{"formula": "(CH3)2NNH2* → N(CH3)2* + NH2* elementary step on ruthenium (0001) with 1.9 1,3-cyclohexadiene molecules per square nanometre", "case": "1.59 nm² cell, chd: 1,3-cyclohexadiene", "xc": "rev-vdW-DF2", "remark": "this method missed its lab check on clean surfaces' barriers; any barrier to entering the layer is left out", "apparent activation energy relative to the gas-phase reactant [eV]": -1.01}
{"formula": "amorphous In-Zn mixed oxide with a molar In-to-Zn ratio of 1:3", "case": "Zn atom (bonded to 5 O; 2.46 Å from the defect) at interstitial H (charge -1; as a hydroxyl; nearest metals Zn at 2.3 Å, Zn at 2.4 Å, Zn at 2.5 Å, Zn at 2.5 Å and Zn at 2.5 Å)", "xc": "LAK on r2SCAN geometries", "remark": "such values missed their lab check; a learned potential made the glass; it may ionize in a larger cell; metals trap two of the electrons, and in HSE06 such forms are almost never as stable as charge +1", "C_Q(⁶⁷Zn) [MHz]": 13.5}
{"formula": "adsorbate-free Mo(110)", "case": "band of the antisymmetric W-F stretch of F bonded to Mo and W (mixed with the Mo-F stretch of F bonded to Mo and W; one mode per cell) at the reacting site after the step WF4* → WF3* + F* (earlier: WF6 dissociates at its bond to F, then the fragment gives F to the face), simulation cell of 1.1 nm²", "xc": "DFT-PBEsol", "remark": "not checked against measurements; the product may have lower forms", "IIR per cell (E ⊥ surface) [km/mol]": 0.6}
{"formula": "Pca2₁ Hf0.5Zr0.5O2", "case": "-2% biaxially strained (101) film, disorder represented by a single Hf16Zr16O64 SQS, concerted polarization flip, polar and spacer layers exchanging roles", "xc": "HSE06 on r2SCAN+rVV10 geometries", "calculated energy gap (at the transition state) [eV]": 5.95}
{"formula": "gaseous CCl2Br2", "case": "name: dibromodichloromethane", "xc": "G0W0@ωB97X-D3(BJ)//ωB97X-D3(BJ)", "remark": "not checked against measurements", "EB of occupied level 9 (numbered from the HOMO, degenerate levels grouped) [eV]": 20.1, "EB of occupied level 10 (numbered from the HOMO, degenerate levels grouped) [eV]": 25.3, "EB of occupied level 11 (numbered from the HOMO, degenerate levels grouped) [eV]": 26.1, "EB of occupied level 12 (numbered from the HOMO, degenerate levels grouped) [eV]": 29.0}
{"formula": "reaction ZrHCp2Cl* + H* → ZrCp2Cl* + H2* on Al-terminated D023-ZrAl3(110)", "xc": "optB88-vdW//rev-vdW-DF2", "remark": "the same calculation in rev-vdW-DF2 missed its lab check", "activation barrier from reactants adsorbed at infinite separation [eV]": 1.17}
{"formula": "HfZrO4", "sg": "Pc", "case": "C–Ga defect pair (C_O–Ga_Hf), polar orthorhombic phase, Hf and Zr in alternate (001) planes, charge +3, on the O site with 2 Zr at 2.04 to 2.16 Å and 1 Hf at 2.13 Å, atom: C with 3 O at 1.41 to 1.44 Å, 1 Ga at 1.94 Å, 1 Hf at 2.82 Å and 1 Zr at 2.84 Å, part of the defect", "xc": "r2SCAN ΔSCF", "remark": "such values missed their lab check", "C 1s core-level shift with respect to C_O in the -2 charge state [eV]": 8.78, "initial-state C 1s binding-energy shift with respect to the C_O defect with charge -2 [eV]": 7.64, "final-state component of the C 1s CLS (vs. C_O with q = -2) [eV]": 1.14}
{"formula": "theta-Al2O3", "sg": "C2/m", "case": "vacancy of Al next to interstitial H, charge 0, spin 1, on the Al site with 4 O at a mean 1.77 Å, about C1 symmetry", "xc": "DD-PBE0 on HSE06 geometries", "net unpaired spin on all aluminum atoms combined [electrons]": -0.04, "net unpaired spin on all hydrogen atoms combined [electrons]": 0.00, "net unpaired spin on all oxygen atoms combined [electrons]": 2.04}
{"formula": "Fe_In near the a-HfO2/a-In2O3 interface", "case": "3.0 Å from interface 1 on the amorphous In2O3 side", "xc": "DFT-r2SCAN", "remark": "one site in one model; one charge is only metastable; the glass itself may hold the carrier; includes a wider rearrangement of the stack; involves a charge at which the stack's own anions bond to each other", "+4/+3 CTL referenced to the VBM of amorphous In2O3 [eV]": -0.43}
{"formula": "cleavage of the Al–O bond by H2O2 (O–O bond retained) in water for the AlCl2(H2O)-OAl(OH)2(H2O) cluster model of Al2O3", "case": "microsolvated by 3 extra waters, 1 mol/L etchant, metal binds the entering ligand first", "xc": "LC-ωPBE-D3(BJ)/SMD//B3LYP-D4", "remark": "this method missed its lab check; includes the metal's uptake of water; the metal may hold too few waters; forms with a further bridge, which can be much lower, were left out", "ΔG(separated reactants → reactant complex) at 25 °C [kJ/mol]": -26.5, "Gibbs energy of activation for TS1 measured from the separated reactants (Al-O formation and H transfer, 25 °C) [kJ/mol]": 16.7, "G(intermediate) − G(separated reactants) at 25 °C (bond intact, new non-aqua ligand on the metal) [kJ/mol]": -19.2, "free energy of the second transition state (Al–O bond breaking) relative to the isolated reactants at 25 °C [kJ/mol]": 30.7, "G(product complex) − G(separated reactants) at 25 °C [kJ/mol]": 2.9}
{"formula": "transition state of the gas-phase silylation Rh(hfac)(CO)2 + SiH2Cl2 → Rh(SiHCl2)(CO)2 + Hhfac", "case": "singlet path, step 1 of 2; Hhfac: hexafluoroacetylacetone (enol), hfac: hexafluoroacetylacetonate", "xc": "ωB97X-D3(BJ)", "absolute value of the imaginary frequency [cm^-1]": 115, "r(Rh–H) for the extra bond linking the two reactants [Å]": 1.82, "Mayer bond order of the additional Rh–H bond between the two reactants": 0.36, "total Hirshfeld charge of the reactant 1 fragment [e]": 0.07}
{"formula": "diamond cubic Si", "sg": "Fd-3m", "case": "interstitial Cl, charge 0, spin 1/2, about C2 symmetry, nucleus: Si with 4 Si at 2.30 to 2.38 Å, 2.37 Å from the atom with the most spin, mean of 2 alike", "xc": "DFT-HSE06", "remark": "the cell is far too small for this state; sensitive to the k-mesh; the isotropic part lacks core polarization", "²⁹Si a_iso [MHz]": -19.2, "A_dip(²⁹Si) (A∥ = A_iso + 2A_dip) [MHz]": -1.00}